AuCaSb (space group P6₃mc, hexagonal)
functional: r2SCAN
modulus of rigidity: 29 GPa
E: 72 GPa

Ruddlesden-Popper Fe₂Sr₃O₇
functional: r2SCAN
modulus of rigidity: 81 GPa
E: 204 GPa

orthorhombic beta-lithium aluminium oxide
functional: r2SCAN
modulus of rigidity: 63 GPa
E: 156 GPa

ferrous pseudobrookite (FeTi₂O₅)
functional: r2SCAN+U
modulus of rigidity: 66 GPa
E: 177 GPa

osbornite (titanium(III) nitride)
functional: r2SCAN
modulus of rigidity: 202 GPa
E: 495 GPa
measured: shear modulus = 173 GPa (Brillouin scattering), Young's modulus = 450 GPa (298 K)

Hf₃GaN₂ (space group P6̄m2, hexagonal)
functional: r2SCAN
modulus of rigidity: 119 GPa
E: 296 GPa

Cd₂MgO₃ (space group Imm2, orthorhombic)
functional: r2SCAN+rVV10
modulus of rigidity: 23 GPa
E: 65 GPa

ScB₃O₆ (space group Ibam, orthorhombic)
functional: r2SCAN
modulus of rigidity: 74 GPa
E: 193 GPa

AgY₃ (space group Pnma, orthorhombic)
functional: r2SCAN
modulus of rigidity: 22 GPa
E: 58 GPa

MnCa₂F₆ (space group P4₂/mnm, tetragonal)
functional: r2SCAN+U
modulus of rigidity: 26 GPa
E: 69 GPa

AlInCu₂Se₃S (space group P1, triclinic)
functional: r2SCAN
modulus of rigidity: 28 GPa
E: 74 GPa

Ta₃HfSi₂ (space group Fmm2, orthorhombic)
functional: r2SCAN
modulus of rigidity: 130 GPa
E: 322 GPa

SnPt₅Si (space group P4/mmm, tetragonal)
functional: r2SCAN+rVV10
modulus of rigidity: 82 GPa
E: 221 GPa

V4O7 (space group P-1)
functional: r2SCAN+U+rVV10
modulus of rigidity: 92 GPa
E: 243 GPa

Al₂Fe₃B₂ (space group Cmmm, orthorhombic)
functional: r2SCAN
modulus of rigidity: 123 GPa
E: 299 GPa

Zr₃As₂ (space group Pnma, orthorhombic)
functional: r2SCAN
modulus of rigidity: 67 GPa
E: 172 GPa

MgGa2SiAs4 (space group I-42m)
functional: r2SCAN+rVV10
modulus of rigidity: 39 GPa
E: 99 GPa

AcNbO4 (space group I41/a)
functional: r2SCAN
modulus of rigidity: 36 GPa
E: 98 GPa

GaFeGe (space group Fddd, orthorhombic)
functional: r2SCAN
modulus of rigidity: 57 GPa
E: 139 GPa

AgTaF₆ (silver hexafluorotantalate) (space group R3̄, rhombohedral)
functional: r2SCAN+rVV10
modulus of rigidity: 6 GPa
E: 16 GPa

GaSc₃O₆ (space group R3̄, rhombohedral)
functional: r2SCAN
modulus of rigidity: 86 GPa
E: 223 GPa

A15 Mo₃Ge
functional: r2SCAN
modulus of rigidity: 127 GPa
E: 327 GPa

PtY₂La (space group Pnma, orthorhombic)
functional: r2SCAN
modulus of rigidity: 19.5 GPa
E: 52 GPa

SiP₂O₇ (silicon diphosphate) (space group P2₁/c, monoclinic)
functional: r2SCAN+rVV10
modulus of rigidity: 124 GPa
E: 306 GPa

KBPO₄F (space group Cc, monoclinic)
functional: r2SCAN
modulus of rigidity: 29 GPa
E: 71 GPa

CaLaNi (space group Cmcm)
functional: r2SCAN
modulus of rigidity: 11 GPa
E: 30 GPa

Co₅Mg₂B₄ (space group Pbam, orthorhombic)
functional: r2SCAN
modulus of rigidity: 124 GPa
E: 310 GPa

Zr4FeRh (space group I422)
functional: r2SCAN
modulus of rigidity: 15 GPa
E: 42 GPa

Pd4SnSi (space group Pnma)
functional: r2SCAN+rVV10
modulus of rigidity: 49 GPa
E: 133 GPa

Hf₈C₃N₄ (space group C2/m, monoclinic)
functional: r2SCAN
modulus of rigidity: 174 GPa
E: 422 GPa

Ga₆Mn₂Zr₃ (space group Pmmn, orthorhombic)
functional: r2SCAN
modulus of rigidity: 73 GPa
E: 177 GPa

Ca₂LiSi₂ (space group C2/m, monoclinic)
functional: r2SCAN
modulus of rigidity: 32 GPa
E: 78 GPa